Within transition-state theory on r2SCAN+rVV10, bis(cyclopentadienyl)ruthenium adsorbed on a full inhibitor layer of butanal (bound by butanal → C4H7O* + ½ H2; 3.8 per nm²), less one molecule per cell, on bare Ru(0001) surface (1.57 nm² of surface per supercell) (remark: not checked against measurements; with estimated vibrations) is found to have an Arrhenius activation energy E<sub>a</sub>,des for desorption of the intact molecule, T = 250 °C of 0.78 eV, a lg(A/s⁻¹) for desorption of the undissociated molecule, T = 250 °C of 16.3, a log10 k<sub>des</sub> (k<sub>des</sub> in s⁻¹) for desorption of the intact molecule at 150 °C of 7.0, a log10 k<sub>des</sub> (k<sub>des</sub> in s⁻¹) for desorption of the intact molecule at 250 °C of 8.8 and a log10 k<sub>des</sub> (k<sub>des</sub> in s⁻¹) for desorption of the intact molecule at 350 °C of 10.0.
Within LDA, wurtzite Al0.67Sc0.33N with Ca on 4.17% of the cation sites and O on 4.17% of the anion sites (stress-free, one quasi-random Al30Sc16Ca2N46O2 cell) (remark: the same calculation in r2SCAN+rVV10 missed its lab check) is found to have a thickness-extensional coupling factor squared, k_t² of 32.1 %.
An O atom (neighbours Ga at 1.83 Å (which has 4 O), Ga at 1.84 Å (4 O), Zn at 2.08 Å (5 O); 2.86 Å from the defect) at an O vacancy holding one H (charge -1; as H on metal; the missing O was bonded to 1 In and 2 Ga; nearest metals Ga at 1.8 Å, Ga at 2.0 Å, Ga at 2.8 Å, In at 3.0 Å and Zn at 3.3 Å) in amorphous phase of In-Ga-Zn-O with 1:3:2 cation stoichiometry was studied in HSE06 on r2SCAN geometries (remark: such values missed their lab check; a learned potential made the glass; metals trap two of the electrons, and in HSE06 such forms are almost never as stable as charge +1; includes a lasting rearrangement of the glass), where its ¹⁷O quadrupolar coupling constant C_Q equals -5.41 MHz and its η<sub>Q</sub> equals 0.56.
Within ωB97M-V without VV10//ωB97X-D3(BJ), gaseous GeCl3(OtBu) (name: (tert-butoxy)trichlorogermane) (remark: not checked against measurements) is found to have an orientationally averaged static electronic polarizability of 18.3 Å^3.
Within rev-vdW-DF2//r2SCAN+rVV10, the etch step Cl2(g) → Cl (on 1 Hf and 1 O) + Cl (on 1 Hf) (Cl2 breaking its Cl-Cl bond) on HfO<sub>2</sub>(-111) (monoclinic phase, bare surface) (periodic surface cell, 1.31 nm² in area) (remark: not checked against measurements; a higher saddle may lie on the way; the saddle covers only a later part of the step; the saddle covers only part of the step) is found to have a reverse barrier of 0.34 eV.
gaseous Sn(NH2) (name: amidotin) was studied in ωB97X-D3(BJ), where its ω_1 (harmonic, 6 modes in ascending order) equals 404 cm^-1, its ω_2 (harmonic, 6 modes in ascending order) equals 625 cm^-1, its ω_3 (harmonic, 6 modes in ascending order) equals 636 cm^-1, its ω_4 (harmonic, 6 modes in ascending order) equals 1565 cm^-1, its ω_5 (harmonic, 6 modes in ascending order) equals 3584 cm^-1 and its ω_6 (harmonic, 6 modes in ascending order) equals 3686 cm^-1.
Within DD-PBE0, H at an interstitial site in a-In<sub>2</sub>O<sub>3</sub> (sample-averaged value) (remark: a learned potential made the glass; not checked against measurements) is found to have a thermodynamic transition level (+1/-1) below E<sub>C</sub> (most favorable site per charge state, only hydride configurations at q = -1) of -1.11 eV.
A Zn atom (bonded to 5 O; 3.38 Å from the defect) at interstitial H (charge -1; as a hydroxyl; nearest metals Ga at 2.4 Å, Ga at 2.5 Å, Zn at 2.5 Å, Ga at 2.7 Å and Ga at 2.9 Å) in amorphous Ga-Zn-O with Ga:Zn = 1:1 was studied in r²SCAN (remark: not checked against measurements; a learned potential made the glass; metals trap two of the electrons, and in HSE06 such forms are almost never as stable as charge +1; includes a lasting rearrangement of the glass; without the cell's charged background, about 0.2 eV higher per unit of positive charge; with the core hole its sign may differ), where its initial-state Zn 1s binding energy relative to the average for zinc in the defect-free film equals -0.55 eV and its initial-state ΔBE(Zn 1s) vs. the same atom without the defect equals 0.07 eV.